DFT results

When silver replacing one tantalum atom 0.6 Å below the nitrogen-terminated (10-11) face of ε-phase TaN (off-site relaxation of Ag) is calculated with rev-vdW-DF2 (remark: this method missed its lab check on pure metals; metastable, as the impurity lies lower away from the site), the substitution energy of Ag for Ta relative to bulk Ag and bulk Ta is 2.28 eV.
When a single Ta_Si defect in the first atomic layer of Co/Si-terminated CoSi2(110) is calculated with RPBE on rescaled rev-vdW-DF2 geometries (remark: the same calculation in rev-vdW-DF2 missed its lab check on pure metals), the substitution energy of Ta for Si relative to bulk Ta and bulk Si is 1.01 eV and the segregation energy E_seg with respect to the same type of site at a depth of 3.8 Å (negative if this site is favoured) is 0.55 eV.
When substitutional W at the Ni site 4.3 Å below the Al-terminated NiAl(100) surface is calculated with r²SCAN+rVV10 on rescaled rev-vdW-DF2 geometries (remark: the same calculation in rev-vdW-DF2 missed its lab check on pure metals; the clean slab may be magnetic), the substitution energy of W for Ni relative to solid W and ferromagnetic bulk Ni is 2.81 eV.
When substitutional H at a lattice site 4.5 Å below the stepped Rh(211) surface (H at the side of the vacancy, vacancy formation included) is calculated with RPBE on rescaled rev-vdW-DF2 geometries (remark: the same calculation in rev-vdW-DF2 missed its lab check on pure metals), the substitutional formation energy of H on the Rh site relative to ½ H2(g) and bulk Rh is 1.74 eV.
When Ta in place of one Si atom 0.4 Å below the Si-terminated ZrSi2(021) surface (axes c < a < b, Ta relaxes off the site) is calculated with r²SCAN+rVV10 on rescaled rev-vdW-DF2 geometries (remark: the same calculation in rev-vdW-DF2 missed its lab check on pure metals; metastable, as a structure with a displaced host atom lies lower), the substitution energy of Ta for Si relative to bulk Ta and bulk Si is 2.93 eV and the segregation energy E_seg with respect to the same type of site at a depth of 5.3 Å (negative if this site is favoured) is 0.05 eV.
We ran BEEF-vdW on rescaled rev-vdW-DF2 geometries on substitutional Sc at a site 3.0 Å below the Mo(100) surface (remark: the same calculation in rev-vdW-DF2 missed its lab check on pure metals) and found that its substitution energy of Sc for Mo relative to bulk Sc and bulk Mo is -0.21 eV and its segregation energy E_seg with respect to the same type of site at a depth of 4.6 Å (negative if this site is favoured) is -0.56 eV.
When P substituted at the W position in non-crystalline Ru46W28N26 (averaged over the different sites) is calculated with PBEsol on r²SCAN geometries (remark: not checked against measurements; a learned potential made the glass; only 2 sites gave a value), the substitutional formation energy referenced to bulk P and bulk W is 1.05 eV.
When Zr in place of one Pt atom in the top plane of the Pt(111) surface is calculated with BEEF-vdW on rescaled rev-vdW-DF2 geometries (remark: the same calculation in rev-vdW-DF2 missed its lab check on pure metals), the substitution energy of Zr for Pt relative to bulk Zr and bulk Pt is -3.68 eV and the segregation energy E_seg with respect to the same type of site at a depth of 4.6 Å (negative if this site is favoured) is 0.64 eV.
When Nb in place of one Si atom 0.4 Å below the Si-terminated TaSi2(10-12) surface is calculated with rev-vdW-DF2 (remark: this method missed its lab check on pure metals), the substitution energy of Nb for Si relative to bulk Nb and bulk Si is 1.65 eV and the segregation energy E_seg with respect to the same type of site at a depth of 4.2 Å (negative if this site is favoured) is -0.20 eV.
When a single Zn-for-Si substitution in the surface plane of TiSi(210) with mixed Si/Ti termination (b < c < a setting) is calculated with r²SCAN+rVV10 on rescaled rev-vdW-DF2 geometries (remark: the same calculation in rev-vdW-DF2 missed its lab check on pure metals), the substitution energy of Zn for Si relative to bulk Zn and bulk Si is 1.66 eV and the segregation energy E_seg with respect to the same type of site at a depth of 5.0 Å (negative if this site is favoured) is 0.48 eV.
When Zn substituted at the Ti position in non-crystalline TiSi (averaged over the different sites) is calculated with PBEsol on r²SCAN geometries (remark: not checked against measurements; a learned potential made the glass), the substitutional formation energy referenced to bulk Zn and bulk Ti is 1.37 eV.
When Ge substituted at the Ti position in non-crystalline Ti47N33O20 (averaged over the different sites) is calculated with r²SCAN (remark: not checked against measurements; a learned potential made the glass), the substitutional formation energy referenced to bulk Ge and bulk Ti is 4.75 eV.
We ran r²SCAN+rVV10 on rescaled rev-vdW-DF2 geometries on Zn in place of one Sc atom 4.8 Å below the Sc-terminated ScSi(010) surface (axes c < a < b) (remark: the same calculation in rev-vdW-DF2 missed its lab check on pure metals) and found that its substitution energy of Zn for Sc relative to bulk Zn and bulk Sc is 2.91 eV.
When Zr_Mo in MoSi2(10-11) (hexagonal, Si termination, site depth 2.4 Å) is calculated with r²SCAN+rVV10 on rescaled rev-vdW-DF2 geometries (remark: the same calculation in rev-vdW-DF2 missed its lab check on pure metals), the substitution energy of Zr for Mo relative to bulk Zr and bulk Mo is 0.37 eV and the segregation energy E_seg with respect to the same type of site at a depth of 4.6 Å (negative if this site is favoured) is 0.07 eV.
When Sb in place of one Si atom 4.6 Å below the Si/Ti-terminated C54-TiSi2(131) surface (axes a < b < c) is calculated with r²SCAN+rVV10 on rescaled rev-vdW-DF2 geometries (remark: the same calculation in rev-vdW-DF2 missed its lab check on pure metals), the Sb-on-Si defect formation energy E_f (chemical potentials: gas-phase SbH3 − 3/2 H2 for Sb, elemental solid for Si) is -0.29 eV.
When a single H_Ru defect in the first atomic layer of Al/Ru-terminated RuAl(110) (H at the side of the vacancy, vacancy formation included) is calculated with RPBE on rescaled rev-vdW-DF2 geometries (remark: the same calculation in rev-vdW-DF2 missed its lab check on pure metals), the substitutional formation energy of H on the Ru site relative to ½ H2(g) and bulk Ru is 0.02 eV and the segregation energy E_seg with respect to the same type of site at a depth of 4.2 Å (negative if this site is favoured) is -1.60 eV.